First-principles data

Calculations on orthorhombic Ni₂HfGe (space group Cmcm, no. 63) with DFT-r2SCAN yield a mean Bader atomic volume of nickel of 13.7 Å³, a mean Bader atomic volume of hafnium of 13.2 Å³ and a mean Bader atomic volume of germanium of 15.4 Å³. Calculations on monoclinic BaYAgTe₃ (space group C2/m, no. 12) with r²SCAN+rVV10 yield a mean Bader atomic volume of silver of 24.6 Å³, a mean Bader atomic volume of barium of 28.0 Å³, a mean Bader atomic volume of yttrium of 16.6 Å³ and a mean Bader atomic volume of tellurium of 43.1 Å³. With DFT-r2SCAN, we obtain for Hf3Pd12Zn (space group P4/mmm) a mean Bader atomic volume of hafnium of 12.3 Å³, a mean Bader atomic volume of palladium of 16.6 Å³ and a mean Bader atomic volume of zinc of 11.8 Å³. With r²SCAN+rVV10, we obtain for monoclinic CsRb₂Ge₂Cl₇ (space group C2/m, no. 12) a mean Bader atomic volume of cesium of 38.2 Å³, a mean Bader atomic volume of rubidium of 29.6 Å³, a mean Bader atomic volume of germanium of 16.0 Å³ and a mean Bader atomic volume of chlorine of 33.0 Å³.